Simulation summary

compound; symmetry; method; crystallographic density D_x [g/cc]; decomposition energy (negative if stable) [meV per atom]; E_coh per atom [eV/atom]
CdZr3Se3S4; R-3; r2SCAN+rVV10; 4.51; 54; 5.09